Calculations on N on O's site with added F near the interface of amorphous Al2O3 on amorphous InGaZnO4 (6.5 Å into the amorphous InGaZnO4 from interface 1) with HISS (remark: one site in one model; includes a wider rearrangement of the stack; an unsure charge correction; its depth differs with its charge; the same calculation in HSE06 missed its lab check) yield a thermodynamic transition level ε(+6/+4) relative to the valence band maximum of amorphous InGaZnO$_4$ of 2.00 eV and a thermodynamic transition level ε(+4/+2) relative to the valence band maximum of amorphous InGaZnO$_4$ of 2.43 eV.
With CCSD(T)//ωB97X-D3(BJ), we obtain for the gas-phase dissociative ionization e⁻ + InCl2(NMe2) → InCl2 + NMe2⁺ (rearranged) + 2 e⁻ (remark: not checked against measurements) a thermochemical reaction threshold ΔE(0 K) of 8.22 eV.
Calculations on a suspended (112)-oriented film, 3.04 nm in thickness, of tantalum monophosphide [I4$_1$md, no. 109] (28 atomic layers thick, inequivalent surfaces, Ta termination on top, current in the [1$\bar{1}$0] direction at 300 K) with r2SCAN (remark: not checked against measurements; magnetic here, unlike the bulk, perhaps spuriously; functionals differ widely on its moments) yield a conductance per unit width in the ballistic limit of 3.84 G₀/nm, a ballistic conductance per unit cross-sectional area of 0.0978 ×10¹⁵ S/m², a ballistic conductance per unit area normalised by its bulk value of 1.81, a bulk-normalized conductivity (CRTA, same τ as bulk) of 0.605 and a majority-spin fraction of the ballistic conductance of 46 %.
Calculations on the reaction Ta(CH3)3Cl2(g) → 3/5 TaC(s) + 3/20 C(s) + 2/5 TaCl5(g) + 9/4 CH4(g) with RPBE//rev-vdW-DF2 (remark: this method missed its lab check, putting depositions too far uphill) yield an electronic energy of reaction of -2.28 eV, a ΔG$_{rxn}$ (200 °C, each gas at 1 bar) of -3.01 eV, a ΔG$_{rxn}$ (300 °C, each gas at 1 bar) of -3.16 eV and a ΔG$_{rxn}$ (400 °C, each gas at 1 bar) of -3.29 eV.
With DD-PBE0 + transition-state theory with r2SCAN prefactors, we obtain for missing oxygen atom in amorphous In-Ga-Zn oxide with In, Ga and Zn in the atomic ratio 2:1:3 (site-averaged) (remark: a learned potential made the glass; not checked against measurements) a log10 of the vacancy hop rate (s⁻¹), lowest-barrier hop, charge state +2, 100 °C of 4.5 and a log10 of the vacancy hop rate (s⁻¹), lowest-barrier hop, charge state +2, 250 °C of 6.9.
With HISS + transition-state theory with r2SCAN prefactors, we obtain for interstitial N$_2$ in a-InGaZnO with In:Ga:Zn = 3:1:2 (averaged over sites neighbouring voids) (remark: a learned potential made the glass; not checked against measurements; a lower hop is often missed; one hop doesn't show how mobile it is) a log₁₀(k/s⁻¹) of the lowest-barrier N$_2$ migration hop at 100 °C, q = 0 of -10.1, a log₁₀(k/s⁻¹) of the lowest-barrier N$_2$ migration hop at 250 °C, q = 0 of -3.7 and a log₁₀(k/s⁻¹) of the lowest-barrier N$_2$ migration hop at 400 °C, q = 0 of -0.1.
With HSE06, we obtain for near-interface H interstitial in HfO$_2$/Ge(001) (0.2 Å into the amorphous HfO2 from interface 1, the upper (001) face of Ge against HfO2, bonded to 1 O at charge +1, bonded to 1 O at charge -1) (remark: one site in one model) a total spin magnetic moment (q = +1) of 0.00 μB, a length of the shortest bond formed by the H atom, with O, charge state +1 of 0.965 angstrom and a net atomic charge on the H atom from IAO population analysis, charge state +1 of 0.39 e.
Calculations on an O atom (bonded to 2 In, 1 Ga and 1 Zn; 3.03 Å from the defect) at an O vacancy (charge 0; the missing O was bonded to 2 In and 1 Ga; nearest metals In at 1.7 Å, Ga at 1.8 Å, In at 2.6 Å, Zn at 3.7 Å and Ga at 3.8 Å) in amorphous InGaZnO_x (In/Ga/Zn molar ratio 10/1/1) with HSE06 on r2SCAN geometries (remark: such values missed their lab check; a learned potential made the glass) yield a ¹⁷O NMR quadrupolar coupling parameter C_Q of -1.73 MHz.
Calculations on the reaction Ru(dmpd)2(g) + 7/9 O3(g) → Ru(s) + 11/6 Hdmpd(g) + 7/6 CO2(g) (Hdmpd: 2,4-dimethyl-1,3-pentadiene, dmpd: 2,4-dimethylpentadienyl) with ωB97M(2) with measured sublimation enthalpies (remark: the same calculation in ωB97M-V missed its lab check) yield an enthalpy change of the reaction at 298 K of -6.75 eV.
Calculations on the etch step Cl2(g) → Cl (held as an anion, near the surface but with no covalent bond to it) + Cl (on 1 Se) (Cl2 breaking its Cl-Cl bond) on monolayer WSe2 (cell area 1.51 nm²) with r2SCAN+rVV10 yield a change in zero-point energy from the adsorbed reactant to the transition state of -0.01 eV, a ZPE correction to E$_{TS}$ (referenced to the separated reactants) of 0.00 eV, a ZPE correction to the reactant adsorption energy of 0.01 eV and a change in zero-point energy from the separated reactants to the product of 0.00 eV.
Calculations on the aqueous cleavage of the Ge-H bond of GeH(SiH3)2-H (a cluster model of SiGe) by acid hydrolysis with H3O⁺ (3 further explicit waters, etchant at 1 mol/L, direct path with no adduct) with ωB97M-V/SMD//B3LYP-D4 (remark: this method missed its lab check) yield an E$_{el}$(reactant complex) − E$_{el}$(separated reactants) of -21.3 kJ/mol, a transition-state electronic energy relative to separated reactants, Ge-O bond making, Ge-H scission and 2 H transfers of 92.7 kJ/mol and an E$_{el}$(product complex) − E$_{el}$(separated reactants) of 0.8 kJ/mol.
With PBEsol ΔSCF on r2SCAN+rVV10 geometries, we obtain for a Si atom (bonded to 3 Cl and Si, and to 2 O of the surface) of intact adsorbed Si2Cl6 on bare monoclinic-phase HfO$_2$ (001) substrate (areal coverage of 0.95 per square nanometer) (remark: its lab check passed, but had no case like this; the surface is metastable, as it has a lower form; at best metastable, as a reacted form is lower) a Si 2p3/2 binding energy (referenced to the vacuum level of the adsorbate-free surface, calibrated to one measured line) of 107.55 eV.
Calculations on the splitting of surface-bound Ni(CH$_2$CHCH$_2$)$_2$ into surface-bound Ni(CH$_2$CHCH$_2$)(CH$_2$CHCH) and H on the Ni/Si-terminated (111) face of NiSi already carrying 2.6 N(CH$_3$)$_2$ adsorbates per square nanometer (supercell area of 1.16 nm²) with optB88-vdW//rev-vdW-DF2 (remark: the same calculation in rev-vdW-DF2 missed its lab check on clean surfaces' barriers; the layer rearranges into a higher form than its reference, and a lower one may exist; any barrier to entering the layer is left out) yield an E$_{TS}$ relative to the gas-phase reactant of -0.84 eV.
With DD-RSH-CAM, we obtain for an interstitial ruthenium atom in ordered ZnSe$_{0.25}$S$_{0.75}$ [P$\bar{4}$3m, no. 215] (ordered alloy) (remark: a lower state may be missing; this method missed its lab check) a q$_{max}$ (stable charge states) of 2 e and a lowest stable charge state q of 0.00 e.
Calculations on W on Ge's site in Ge4Se3S [P-1] (an ordered alloy, on the 2i site with 1 S + 2 Se neighbours at a mean 2.53 Å) with HSE06 (remark: a charge may not be stable) yield a lowest stable charge state q of -2 e.
With r2SCAN+rVV10, we obtain for a top Fe atom (originally bonded to 5 O) carrying 3 OCH3 (the surface has 3 H on its O atoms) on bare α-Fe2O3(01-12) (1.35 nm² cell) a Bader charge q of the iron atom of 1.81 e, a total ligand charge by Bader partitioning of -1.76 e, a Fe atom outward displacement of 1.65 angstrom, a shortest iron–surface bond length of 2.01 angstrom and a number of bonds still linking the Fe atom to the surface of 2.
Calculations on a Zn adatom on Ag(111) with r2SCAN+rVV10 (remark: this method missed its lab check on barriers) yield an E$_d$ (hopping, easiest direction) of 0.066 eV.
With DD-r2SCAN, we obtain for niobium incorporated on the germanium sublattice in rutile germanium oxide [P4$_2$/mnm, no. 136] (most favourable atomic arrangement for each defect charge) (remark: not checked against measurements) a (+/0) thermodynamic transition level above the valence band edge of 3.44 eV, a pressure coefficient of ε(+1/0) − E$_V$ of 5 meV/GPa and a pressure coefficient of E$_C$ − ε(+1/0) of 47 meV/GPa.
With ωB97M-V/SMD//B3LYP-D4 with no outer waters, we obtain for the aqueous conversion of [Sb(H3SiO4)2(OH)(H2O)] (seesaw, singlet, ligand bound by 2 O, protonated at O ×6) to [Sb(H3SiO4)2(OH)(H2O)2] (square pyramidal, singlet, ligand bound by 2 O, protonated at O ×6) (balanced by liquid water; ligand, in any protonation state: silicate) (remark: not checked against measurements) a standard Gibbs energy difference (products − reactants) at 25 °C of 14.4 kJ/mol.
Calculations on the reaction O-GaCl2* + H → O-GaCl* + HCl (ligand's removal by a hydrogen atom; following O-H* + GaCl3 → O-GaCl2* + HCl; the grafted Ga is bonded to one O and one OH of the surface) on α-cristobalite SiO2(101) with 4.9 single silanols per nm² (1.63 nm² cell) with transition-state theory on RPBE//r2SCAN+rVV10 (remark: not checked against measurements) yield a common logarithm of the barrier-crossing frequency per free site, in s⁻¹, from the gas at 1 Torr and 100 °C of 2.3, a common logarithm of the barrier-crossing frequency per free site, in s⁻¹, from the gas at 1 Torr and 200 °C of 3.0, a common logarithm of the barrier-crossing frequency per free site, in s⁻¹, from the gas at 1 Torr and 300 °C of 3.5 and a common logarithm of the barrier-crossing frequency per free site, in s⁻¹, from the gas at 1 Torr and 400 °C of 3.8.
With rev-vdW-DF2, we obtain for atomic P on the stepped Ir(211) surface (1.4 P atoms/nm², most stable site) a vibrational wavenumber of P in the frozen host (lowest of its three modes) of 185 cm⁻¹, a middle of three vibrational eigenfrequencies with only the P atom free to move of 227 cm⁻¹ and a highest of the three vibrational frequencies of P (host atoms fixed) of 295 cm⁻¹.
Calculations on HfS2 (P-3m1) with As on 1.04% of the S sites (3.1×10²⁰ cm⁻³) (bulk layered crystal, periodic array of neutral dopants, at the undoped r2SCAN+rVV10 lattice, no spin-orbit coupling) with r2SCAN on r2SCAN+rVV10 geometries (remark: not checked against measurements) yield a doping-induced shift of the lowest sublevel of the split E$_c$ (minority spin, ↓) of -0.005 eV, a spectral weight carried by the lowest level split from the bottom of the conduction band, for minority spin of 91 %, a minority-spin CB edge shift (doped − undoped), second-lowest split level of 0.191 eV and a 2nd-lowest E$_c$ sublevel spectral weight (minority spin) of 7 %.
With ωB97M-V/C-PCM//B3LYP-D4, we obtain for aqueous HF$_2$⁻ cleavage of the Si-Sb bond of the Si(OH)$_3$-SbH$_2$ cluster, a model of antimony-doped silicon (3 additional explicit H₂O, etchant at 1 mol L⁻¹, associative reaction path) (remark: this method missed its lab check) a ΔG‡(25 °C, largest rise from reactants or any earlier minimum) of 51.0 kJ/mol and a log₁₀(k$_{TST}$/s⁻¹) per bond (25 °C, [etchant] = 1 M) of 3.9.
Calculations on one HF molecule in amorphous-phase GeS$_2$ (at the bottleneck of one simulation cell, centered 2.38 Å from the nearest atom of the unperturbed glass, shortest guest–host contact H···S 2.01 Å) with r2SCAN+rVV10 (remark: a learned potential made the glass) yield a jump distance of 2.6 angstrom, a maximum net host-atom displacement Δr$_{max}$ for the jump of 1.1 angstrom, a hopping barrier for that one jump from its shallower minimum, using coarser settings of 0.02 eV and an energy barrier for that single jump from its lower-energy side at coarser settings of 0.19 eV.